DFT results

Calculations on the (010) surface of HT-PtTiGe (3.9 Å film) with HSE06 yield a density of states within about 0.2 eV of the Fermi level of 0.650 states/eV per atom.

Calculations on ScNi2Sb [P63/mmc] with r²SCAN yield a density of states within about 0.2 eV of the Fermi level of 0.646 states/eV per atom.

Calculations on MgHfSn2 [R-3m] with optB86b-vdW yield a density of states within about 0.2 eV of the Fermi level of 0.399 states/eV per atom and a mean Fermi velocity of 7.647 10⁵ m/s.

With PBEsol, we obtain for NiCo4 [#71] a density of states within about 0.2 eV of the Fermi level of 1.095 states/eV per atom, a spin polarisation near the Fermi level of -72.20 % and a largest spin moment on one atom of 1.683 μB.

Calculations on the (100) surface of layered perovskite distrontium ruthenate [#139] (7.7 Å film) with PBEsol yield a density of states within about 0.2 eV of the Fermi level of 0.612 states/eV per atom.

Calculations on the (101) surface of LaMg5Sr4 [#123] (12.0 Å film) with PBEsol yield a density of states within about 0.2 eV of the Fermi level of 1.056 states/eV per atom.

Calculations on a (110) surface slab of AgAu8 (about 12 Å thick ({100} on the underlying cubic axes), with Pt for the outermost Au) with PBEsol yield a density of states within about 0.2 eV of the Fermi level of 0.839 states/eV per atom.

Calculations on La3ZnAl3Si2 [P-62m] with HISS yield a density of states within about 0.2 eV of the Fermi level of 0.267 states/eV per atom.

Calculations on ScZrGe4 [Amm2] with LDA yield a density of states within about 0.2 eV of the Fermi level of 0.302 states/eV per atom.

With r2SCAN-L, we obtain for RuTa2Si2 [#12] a density of states within about 0.2 eV of the Fermi level of 0.425 states/eV per atom.

Calculations on the (001) surface of PtRu6Nb5 [#71] (6.3 Å film) with HSE06 yield a density of states within about 0.2 eV of the Fermi level of 0.629 states/eV per atom.

Calculations on the (100) surface of Y2Ge5 [#59] (7.8 Å film) with r²SCAN (remark: doubtful) yield a density of states within about 0.2 eV of the Fermi level of 0.292 states/eV per atom.

Calculations on the (110) surface of Ba3Pd2Ge4 [C2/m] (11.9 Å film) with HSE12s yield a density of states within about 0.2 eV of the Fermi level of 0.539 states/eV per atom.

With PBEsol, we obtain for a (001) surface slab of NiYMg2 (about 12 Å thick (on the ordered crystal's own axes), with Cd for the outermost Mg) a density of states within about 0.2 eV of the Fermi level of 0.565 states/eV per atom.

With HSE06, we obtain for the (001) surface of MgSr8Ba2 [#12] (8.7 Å film) a density of states within about 0.2 eV of the Fermi level of 1.171 states/eV per atom.

With LDA, we obtain for the (010) surface of ScTi2N3 [Immm] (6.4 Å film) a density of states within about 0.2 eV of the Fermi level of 0.384 states/eV per atom.

With HSE06, we obtain for the (100) surface of V3C [#59] (10.4 Å film) a density of states within about 0.2 eV of the Fermi level of 0.609 states/eV per atom.

With PBEsol, we obtain for the (001) surface of Al2GaMg2 [#10] (6.9 Å film) a density of states within about 0.2 eV of the Fermi level of 0.417 states/eV per atom.

With r²SCAN, we obtain for the (110) surface of CoV [Pm-3m] (10.1 Å film) (remark: doubtful) a density of states within about 0.2 eV of the Fermi level of 0.819 states/eV per atom, a spin polarisation near the Fermi level of 8.01 % and a largest spin moment on one atom of 1.717 μB.

With r²SCAN, we obtain for the (001) surface of Zn2IrMg2 [#15] (9.9 Å film) a density of states within about 0.2 eV of the Fermi level of 0.317 states/eV per atom.

Calculations on the (10-10) surface of Co2Fe [#164] (10.2 Å film) with HSE06 yield a density of states within about 0.2 eV of the Fermi level of 0.257 states/eV per atom, a spin polarisation near the Fermi level of -9.94 % and a largest spin moment on one atom of 3.396 μB.

With r2SCAN+rVV10, we obtain for the (110) surface of CaMgAuAl [C2/m] (8.1 Å film) a density of states within about 0.2 eV of the Fermi level of 0.632 states/eV per atom.

Calculations on the (010) surface of Au3Ge2 [#2] (5.3 Å film) with LDA yield a density of states within about 0.2 eV of the Fermi level of 0.390 states/eV per atom.

Calculations on the (100) surface of Al2Mn3B2 [#65] (4.3 Å film) with r²SCAN yield a density of states within about 0.2 eV of the Fermi level of 0.451 states/eV per atom, a spin polarisation near the Fermi level of 5.35 % and a largest spin moment on one atom of 4.119 μB.

Calculations on the (10-10) surface of Cr3V3Ge2 [#155] (3.8 Å film) with r²SCAN yield a density of states within about 0.2 eV of the Fermi level of 0.974 states/eV per atom.

Calculations on CrMn2Co [P4/mmm] with LDA (remark: doubtful) yield a density of states within about 0.2 eV of the Fermi level of 0.737 states/eV per atom, a mean Fermi velocity of 2.110 10⁵ m/s, a spin polarisation near the Fermi level of 30.69 % and a largest spin moment on one atom of 2.048 μB.

With PBEsol, we obtain for the (110) surface of MoWNb2 [#123] (4.5 Å film) (remark: doubtful) a density of states within about 0.2 eV of the Fermi level of 1.499 states/eV per atom.

With PBEsol, we obtain for the (110) surface of Mo5WNb4 [#123] (4.5 Å film) (remark: doubtful) a density of states within about 0.2 eV of the Fermi level of 1.486 states/eV per atom.

With vdW-DF, we obtain for CuWTi [#129] a density of states within about 0.2 eV of the Fermi level of 0.516 states/eV per atom.

Calculations on Al5Pd4Mn [#123] with PBEsol yield a density of states within about 0.2 eV of the Fermi level of 0.448 states/eV per atom, a spin polarisation near the Fermi level of -31.81 % and a largest spin moment on one atom of 1.242 μB.

Calculations on a (110) surface slab of TiZrMg2 (about 8 Å thick, with Li for the outermost Mg) with PBEsol (remark: doubtful: the cells may be in different spin or electronic states, so their differences needn't come from the stated change) yield a density of states within about 0.2 eV of the Fermi level of 1.202 states/eV per atom.

Calculations on the (11-20) surface of CoAuIn3 [P3m1] (6.7 Å film) with HISS yield a density of states within about 0.2 eV of the Fermi level of 0.361 states/eV per atom.